Calculated properties

r2SCAN+rVV10 run on C16H6F4N4 (P2_1/c, #14) finished: energy of formation = -0.06 eV per atom
r2SCAN+rVV10 run on Cd2ICl3 (C2/m, #12) finished: energy of formation = -1.23 eV per atom